- wurtzite ZnO (P63mc), Mo on Zn's site, charge +4: r²SCAN radial distance R of the 4 nearest O atoms from Mo 1.79 Å